Computed values

Calculations on a Cl atom (in BCl2; bonded to B, and to Cu of the surface) of the adsorbed product of the step BCl3 → BCl2* + Cl* on bare (111)-oriented copper surface (coverage 1.14 per nm²) with r2SCAN on r2SCAN+rVV10 geometries (remark: the product may have lower forms) yield a Bader charge of Cl (ground state) of -0.69 e, a Bader charge of Cl (with the core hole, counting its charge) of -0.07 e and an adsorbate's gain of Bader electrons with the core hole (which overstates the charge transfer) of 0.71.
With r2SCAN on r2SCAN+rVV10 geometries, we obtain for a Cl atom (bonded to Zr; one of 4 alike) of intact adsorbed ZrCl4 on AlN(10-10) fully covered with Al-NH$_2$ and N-H groups (one NH$_2$ per top Al, one H per top N) (coverage 1.08 per nm²) a Bader charge of Cl (ground state) of -0.63 e, a Bader charge of Cl (with the core hole, counting its charge) of 0.08 e, an adsorbate's gain of Bader electrons with the core hole (which overstates the charge transfer) of 0.16 and a range of the initial-state Cl 2p3/2 shifts over the like atoms (highest less lowest) of 0.33 eV.